RPBE//r2SCAN+rVV10 gives the reaction O(surface) + Cl2(g) → 2 Cl(surface) + 1/2 O2(g) on bare tetragonal SrTiO3(001), SrO-ended, after 5.0 O per nm² were each replaced by 2 Cl (1.21 nm² surface cell) (remark: not checked against measurements; a rebuilt layer, which a real surface needn't reach) a mean energy change of the reaction on going from zero to this coverage of -1.63 eV.
r2SCAN+rVV10 predicts that the reaction NH3(g) → N(surface) + 3/2 H2(g) on clean Rh(100) surface after uptake of 0.9 N atoms/nm² (1.15 nm² surface cell) (remark: this method missed its lab check; its electronic state is in doubt) has a mean energy change of the reaction on going from zero to this coverage of 0.29 eV.
rev-vdW-DF2//r2SCAN+rVV10 gives the reaction S(g) → S(surface) on initially bare Nb(110), after adsorbing 4.3 S per nm² (0.92 nm² cell) (remark: r2SCAN+rVV10 missed its lab check) a mean energy change of the reaction on going from zero to this coverage of -6.60 eV.
RPBE//r2SCAN+rVV10 gives the reaction F(g) → F(surface) on initially bare GaAs(110), after adsorbing 3.0 F per nm² (1.35 nm² cell) (remark: r2SCAN+rVV10 missed its lab check on metals; a rebuilt layer, which a real surface needn't reach) a mean energy change of the reaction on going from zero to this coverage of -4.20 eV.